First-principles data

Calculations on a neutral vacancy on the indium sublattice (next to 1 Al, 4 In and 7 Mg) in AlIn₆Mg₅ [Immm, No. 71] (36 atoms per supercell) with v2-sregTM yield a D(E) averaged from about 0.4 eV below to about 0.4 eV above EF of 0.412 states/eV per atom. Calculations on AlAuS₂ [Ibam, No. 72] with HSE06+D3 yield a calculated bandgap of 2.32 eV. With GGA-PBEsol, we obtain for Rh substituting for Ir in SrIr2O6 [P-31m] (1 in 6) a D(E) averaged from about 0.4 eV below to about 0.4 eV above EF of 0.686 states/eV per atom, an electron spin polarization in an energy window around EF of 3.19 % and a maximum local spin moment of 0.561 Bohr magnetons. With vdW-DF3-opt1, we obtain for a freestanding sheet of Se₁₀Sn₄Ti an EA of 5.90 eV. Calculations on InGa5Al2N8 [P-42m] with r2SCAN meta-GGA yield a unit cell dimension a of 4.531 angstrom and a c of 9.038 angstrom. With HSE06 hybrid DFT, we obtain for Al₂Ba₃Sn₃ [P2₁/m, No. 11] a calculated electronic gap between occupied and empty levels of 0.000 eV. With r2SCAN meta-GGA, we obtain for a (101) slab of Al₄Co₅W [P4/mmm, No. 123] (10.9 Å thick film) a mean nearest-neighbor separation of 2.405 angstrom, a z_max − z_min of the slab's atomic positions of 10.46 angstrom and a shortest interatomic contact of 2.335 angstrom. Calculations on a (100) slab of N₄Sc₄Ti [I4/m, No. 87] (10.4 Å thick film) with r2SCAN meta-GGA yield a mean nearest-neighbor separation of 2.091 angstrom, a z_max − z_min of the slab's atomic positions of 9.801 angstrom and a shortest interatomic contact of 1.953 angstrom. With GGA-PBEsol, we obtain for a neutral Ge interstitial in BaGa2Ge2 [Cmcm] (30-atom cell) a D(E) averaged from about 0.4 eV below to about 0.4 eV above EF of 0.256 states/eV per atom. Calculations on a (101̄0)-oriented slab of As₂SSc₃ (~10 Å slab cut parallel to {211} of the cubic parent structure, with In occupying the outermost Sc sites) with GGA-PBEsol yield a mean nearest-neighbor separation of 2.631 angstrom, a vertical height h between the lowest and highest atoms of 9.411 angstrom and a shortest interatomic distance between a substituted site and the remainder of the film of 2.817 angstrom. With GGA-PBEsol, we obtain for OZnZr₃ [Cmcm, No. 63] a D(E) averaged from about 0.2 eV below to about 0.2 eV above EF of 0.721 states/eV per atom, a GH of 76.21 GPa, an E_VRH of 194.4 GPa, a ν (Hill average) of 0.276, a speed of sound (longitudinal, polycrystalline) of 5.864 km/s and an aggregate shear-wave velocity VS of 3.263 km/s. Calculations on a neutral silicon-on-nickel antisite (site 1 of 3) in AlCa₂Ni₄Si₃ [P4̄m2, No. 115] (30 atoms per supercell) with DFT-LDA yield a D(E) averaged from about 0.4 eV below to about 0.4 eV above EF of 0.549 states/eV per atom. Calculations on a neutral Sb vacancy (next to 1 Ga and 3 In) in In5GaSb6 [P2] (24-atom cell, from the pure elements) with GGA-PBEsol yield a formation energy of 2.16 eV. With GGA-PBEsol, we obtain for PtSc₆Te₂ [P6̄2m, No. 189] a D(E) averaged from about 0.2 eV below to about 0.2 eV above EF of 1.212 states/eV per atom, a GH of 31.40 GPa, an E_VRH of 83.67 GPa, an elastic stiffness coefficient c11 of 117.9 GPa, an elastic stiffness coefficient c12 of 86.21 GPa and an elastic stiffness coefficient c13 of 55.74 GPa. With GGA-PBEsol, we obtain for Ag₃Cu₄ [Cm, No. 8] (remark: without LO-TO splitting) a highest phonon wavenumber at q = 0 (without LO–TO splitting) of 232 cm-1. Calculations on Hf₈Sn [I4/mmm, No. 139] with r2SCAN meta-GGA yield a volume of 22.1 Å³/atom.